DFT (r2SCAN) run on In4HgS3 (No. 13) finished: ⟨d_NN⟩ (S site, 6-fold coordination) = 2.858 angstrom
DFT (r2SCAN) run on Mn3SO8 (No. 3) (remark: not the ground state) finished: ⟨d_NN⟩ (S site, 6-fold coordination) = 1.680 angstrom
DFT-PBEsol run on ordered Sn0.375Ge0.625S (No. 8) finished: ⟨d_NN⟩ (S site, 6-fold coordination) = 2.758 angstrom
DFT (r2SCAN) run on ordered Ba0.5Sr0.5PbS2 (No. 10) finished: ⟨d_NN⟩ (S site, 6-fold coordination) = 3.058 angstrom
DFT (r2SCAN) run on La2YIn3S6 (No. 12) finished: ⟨d_NN⟩ (S site, 6-fold coordination) = 3.051 angstrom
DFT-PBEsol run on MgVS2 (No. 12) finished: ⟨d_NN⟩ (S site, 6-fold coordination) = 2.523 angstrom
hybrid DFT (HSE06) run on Mg2Pb3GeSn2S8 (No. 12) finished: ⟨d_NN⟩ (S site, 6-fold coordination) = 2.852 angstrom
DFT (r2SCAN) run on PbHgS2 (No. 12) finished: ⟨d_NN⟩ (S site, 6-fold coordination) = 2.880 angstrom